DFT results

We ran r2SCAN meta-GGA on Ir on Pt's site at the intrinsic stacking fault on (111) in Pt (Fm-3m) (remark: this method missed its lab check) and found that its change in fault energy per 1% of sites, estimated for a dilute random solid solution is 0.6 mJ/m².